Q: What does HISS give for interstitial C next to interstitial C in 4H-SiC (P63mc) (net spin 0 μB at charge +2 and 1 μB at charge +1) (remark: this method missed its lab check)?
A: The double donor level (2+/1+) above E_v is 0.46 eV and the double donor level (2+/1+) below E_c is 3.23 eV.

Task: estimate the r2SCAN with HSE06 band edges result for K incorporated on the In sublattice (KIn) in ordered In₀.₂₅Al₀.₇₅As (P4̄3m, #215) (chemically ordered alloy) (remark: may be too deep).
Answer: donor level (1+/0) above E_v 0.45 eV and donor ionization energy (1+/0) 1.70 eV

Task: estimate the DD-RSH-CAM result for Er incorporated on the Al sublattice (ErAl) in rhombohedral AlF₃ (remark: the host's gap may be too wide; 4f levels left out).
Answer: donor level (1+/0) above E_v 3.35 eV and donor ionization energy (1+/0) 12.17 eV

Task: estimate the hybrid DFT (HSE06) result for Hf on In's site in InAl3P4 (P-43m) (an ordered alloy) (remark: spin-orbit coupling matters here, and is left out; less sure for a partly filled d or f shell; the host's gap may be too narrow; this method missed its lab check).
Answer: donor level (1+/0) above E_v 1.99 eV and donor ionization energy (1+/0) 0.41 eV

Task: estimate the DFT (r2SCAN) result for Au on Si's site in zinc-blende SiGe (F-43m) (an ordered alloy, net spin 1 μB at charge 0 and 0 μB at charge -1) (remark: the spin is unsure; this method missed its lab check).
Answer: acceptor ionization energy (0/1-) 0.36 eV and acceptor level (0/1-) below E_c 0.41 eV

Task: estimate the r2SCAN+rVV10 result for In on S's site in free-standing monolayer 1T-SnS2 (remark: the same atoms are lower as another defect; such values missed their lab check).
Answer: donor level (1+/0) above E_v 1.38 eV, donor ionization energy (1+/0) 0.57 eV, (+1/0) charge transition level relative to the vacuum level -5.73 eV, acceptor ionization energy (0/1-) 1.87 eV, acceptor level (0/1-) below E_c 0.08 eV and (0/-1) charge transition level relative to the vacuum level -5.24 eV

Q: What does hybrid DFT (HSE06) give for Os on Ti's site in tetragonal SrTiO3 (I4/mcm) (net spin 2 μB at charge 0 and 1 μB at charge -1) (remark: depends on the cell's size; may include a distortion of the host itself)?
A: The acceptor ionization energy (0/1-) is 2.87 eV and the acceptor level (0/1-) below E_c is 0.48 eV.

Task: estimate the hybrid DFT (HSE06) result for a defect pair of P incorporated on the Si sublattice and Hf incorporated on the Si sublattice (PSi–HfSi) in beta-Si₃N₄ (most stable geometry for each charge state) (remark: its two charges lie on unlike sites or axes; not checked against measurements).
Answer: transition level (1-/3-) above E_v 4.63 eV, pressure coefficient of ε(-1/-3) − E_V 7 meV/GPa and pressure derivative of the (-1/-3) level depth below the conduction-band minimum 7 meV/GPa

Q: What does hybrid DFT (HSE06) give for Co incorporated on the Hf sublattice (CoHf) in zircon-type HfSiO₄ (most stable geometry for each charge state) (remark: not checked against measurements)?
A: The double acceptor level (1-/2-) above E_v is 2.51 eV, the pressure coefficient of ε(-1/-2) − E_V is 41 meV/GPa and the pressure derivative of the (-1/-2) level depth below the conduction-band minimum is -16 meV/GPa.

Q: What does DD-r2SCAN give for a defect pair of Si incorporated on the Hf sublattice and Sc incorporated on the Hf sublattice (SiHf–ScHf) in ferroelectric orthorhombic HfO₂ (most stable geometry for each charge state) (remark: not checked against measurements)?
A: The double acceptor level (1-/2-) above E_v is 5.47 eV, the pressure coefficient of ε(-1/-2) − E_V is 41 meV/GPa and the pressure derivative of the (-1/-2) level depth below the conduction-band minimum is -30 meV/GPa.

Task: estimate the G0W0@r2SCAN + r2SCAN relaxation energies result for an erbium substitutional on carbon in C1 N4 Si2 (Aea2) (remark: the carriers may be the host's own; a charge may not be stable; the host's gap may be too narrow; not converged with the cell's size; not checked against measurements; 4f levels left out).
Answer: double acceptor level (1-/2-) above E_v 5.43 eV

Task: estimate the HSE06 on r2SCAN geometries result for rhodium interstitial in amorphous Ga₂O₃ (averaged over the lowest-energy site in each cell) (remark: not checked against measurements; a learned potential made the glass; charge or spin leaves the guest in some cells; an electronic state is unsure; inside a band).
Answer: acceptor ionization energy (0/1-) 3.85 eV

Q: What does HSE06 + a hydrogenic model with r2SCAN's band mass give for S incorporated on the As sublattice (SAs) in ordered AlSb₀.₇₅As₀.₂₅ (P4̄3m, #215) (chemically ordered alloy) (remark: spin-orbit coupling matters here, and is left out; this method missed its lab check)?
A: The donor level (1+/0) above E_v is 1.40 eV and the donor ionization energy (1+/0) is 0.02 eV.

Q: What does hybrid DFT (HSE06) give for substrate-free 1L 2H-MoSe₂ containing an intralayer Mn interstitial (remark: the same atoms are lower as another defect; such values missed their lab check)?
A: The donor level (1+/0) above E_v is 0.61 eV, the donor ionization energy (1+/0) is 1.37 eV, the (+1/0) charge transition level relative to the vacuum level is -5.11 eV, the acceptor ionization energy (0/1-) is 1.66 eV, the acceptor level (0/1-) below E_c is 0.32 eV and the (0/-1) charge transition level relative to the vacuum level is -4.06 eV.

Q: What does hybrid DFT (HSE06) give for a defect pair of a missing Ga atom and Hf incorporated on the In sublattice (VGa–HfIn) in indium gallium zinc oxide InGaZnO₄ (P2/m, #10) (ordered cation arrangement, at the In site with 6 O nearest neighbours, mean distance 2.19 Å, net magnetization 2 μB in charge state 0 and 1 μB in charge state -1) (remark: one charge is never the lowest (negative U))?
A: The acceptor ionization energy (0/1-) is 1.11 eV and the acceptor level (0/1-) below E_c is 1.91 eV.

Q: What does hybrid DFT (HSE06) give for Au on Hf's site in HfZrO4 (Pc) (net spin 1 μB at charge -2 and 0 μB at charge -3) (remark: it has rearranged away from the named sites)?
A: The triple acceptor level (2-/3-) above E_v is 3.30 eV and the triple acceptor level (2-/3-) below E_c is 2.32 eV.

Q: What does DD-RSH-CAM give for Au on Ga's site in GaAl3P4 (P-43m) (an ordered alloy) (remark: spin-orbit coupling matters here, and is left out; less sure for a partly filled d or f shell)?
A: The donor level (1+/0) above E_v is 0.32 eV, the donor ionization energy (1+/0) is 2.14 eV, the acceptor ionization energy (0/1-) is 1.01 eV, the acceptor level (0/1-) below E_c is 1.46 eV, the double acceptor level (1-/2-) above E_v is 1.43 eV and the double acceptor level (1-/2-) below E_c is 1.04 eV.

Task: estimate the DD-r2SCAN result for a defect pair of a substitutional Sn impurity and a substitutional N impurity (SnGe–NGe) in α-Ge (most stable geometry for each charge state).
Answer: donor level (1+/0) above E_v 0.17 eV, pressure coefficient of ε(+1/0) − E_V 12 meV/GPa and pressure derivative of the (+1/0) level depth below the conduction-band minimum 36 meV/GPa

Task: estimate the hybrid DFT (HSE06) result for interstitial Co in hexagonal La2O3 (P-3m1) (remark: a lower state may be missing; less sure for a partly filled d or f shell; r2SCAN misplaces the host's 4f levels; a charge may not be stable; the host's gap may be too narrow; this method missed its lab check).
Answer: acceptor ionization energy (0/1-) 4.36 eV, acceptor level (0/1-) below E_c 0.88 eV, transition level (1-/3-) above E_v 4.97 eV and transition level (1-/3-) below E_c 0.27 eV

Task: estimate the DFT (r2SCAN) result for Hf on In's site next to a vacancy of O in bixbyite In2O3 (Ia-3) (on the In site with 6 O neighbours at a mean 2.19 Å, net spin 1 μB at charge +2 and 0 μB at charge +1) (remark: the pair isn't bound at some charges; this method missed its lab check).
Answer: double donor level (2+/1+) above E_v 1.61 eV and double donor level (2+/1+) below E_c 0.06 eV

Task: estimate the DD-r2SCAN result for Ga on Al's site next to a vacancy of O in α-Al2O3 (R-3c) (net spin 1 μB at charge +1 and 0 μB at charge 0) (remark: one charge is never the lowest (negative U)).
Answer: donor level (1+/0) above E_v 4.41 eV and donor ionization energy (1+/0) 5.74 eV

Q: What does HISS give for a defect pair of the O interstitial and the F interstitial (Oᵢ–Fᵢ) in c-Si (net spin moment: 1 μB for charge 0, 0 μB for charge -1, metastable defect configuration for charge -1) (remark: one charge is never the lowest (negative U); one charge would lose its carrier to a band; this method missed its lab check)?
A: The acceptor ionization energy (0/1-) is 1.53 eV and the acceptor level (0/1-) below E_c is -0.11 eV.

Q: What does r2SCAN+rVV10 give for H-adatom-decorated Co_W in isolated 1L 2H-WSe₂ (remark: such values missed their lab check)?
A: The double acceptor level (1-/2-) above E_v is 2.03 eV, the double acceptor level (1-/2-) below E_c is -0.32 eV and the (-1/-2) charge transition level relative to the vacuum level is -3.32 eV.

Task: estimate the hybrid DFT (HSE06) result for Rh incorporated on the Ga sublattice (RhGa) in corundum-type Ga₂O₃ (remark: less sure for a partly filled d or f shell; a charge may not be stable; the carriers may be the host's own; the host's gap may be too narrow).
Answer: triple donor level (3+/2+) above E_v 0.24 eV and triple donor level (3+/2+) below E_c 4.40 eV

Q: What does DD-r2SCAN give for interstitial Ga in zinc-blende GaP (F-43m) (net spin 1 μB at charge 0 and 0 μB at charge -1) (remark: one charge is never the lowest (negative U))?
A: The acceptor ionization energy (0/1-) is 1.68 eV and the acceptor level (0/1-) below E_c is 0.68 eV.

Task: estimate the r2SCAN+rVV10 result for CF substituting for S in freestanding monolayer 2H-WS₂ (remark: depends on the cell's size; such values missed their lab check).
Answer: donor level (1+/0) above E_v -0.26 eV, donor ionization energy (1+/0) 2.24 eV and (+1/0) charge transition level relative to the vacuum level -6.22 eV

Task: estimate the DD-r2SCAN result for a substitutional Ag impurity (AgC) in diamond (C) (spin magnetic moments of 2 and 1 μB in charge states -1 and -2, respectively) (remark: the spin is unsure).
Answer: double acceptor level (1-/2-) above E_v 4.58 eV and double acceptor level (1-/2-) below E_c 1.01 eV

Task: estimate the hybrid DFT (HSE06) result for C incorporated on the Y sublattice (CY) in orthorhombic YF₃ (remark: the host's gap may be too narrow; this method missed its lab check).
Answer: transition level (3-/4-) above E_v 8.23 eV and transition level (3-/4-) below E_c 2.00 eV

Q: What does DD-RSH-CAM give for Er incorporated on the Ca sublattice (ErCa) in alpha-CaF₂ (remark: a lower state may be missing; the host's gap may be too wide; this method missed its lab check; 4f levels left out)?
A: The donor level (1+/0) above E_v is 11.88 eV, the donor ionization energy (1+/0) is 1.47 eV, the acceptor ionization energy (0/1-) is 12.49 eV and the acceptor level (0/1-) below E_c is 0.85 eV.

Q: What does r2SCAN+rVV10 give for a Mo-site Co next to a S-site O in an unsupported 2H-MoS₂ monolayer (remark: such values missed their lab check)?
A: The double acceptor level (1-/2-) above E_v is 2.22 eV, the double acceptor level (1-/2-) below E_c is -0.45 eV and the (-1/-2) charge transition level relative to the vacuum level is -3.94 eV.

Task: estimate the hybrid DFT (HSE06) result for a defect pair of a missing Ga atom and Be incorporated on the Ga sublattice (VGa–BeGa) in wurtzite GaN (P6₃mc, #186) (spin magnetic moments of 2 and 1 μB in charge states +2 and +1, respectively) (remark: the same atoms are lower as another defect).
Answer: double donor level (2+/1+) above E_v 0.57 eV and double donor level (2+/1+) below E_c 2.64 eV

Q: What does hybrid DFT (HSE06) give for F incorporated on the O sublattice (FO) in monoclinic ZrO₂ (at the O site with 3 Zr neighbors (average distance 2.09 Å), spin moment 0 μB in the +1 charge state and 1 μB in the 0 charge state)?
A: The donor level (1+/0) above E_v is 5.11 eV and the donor ionization energy (1+/0) is 0.18 eV.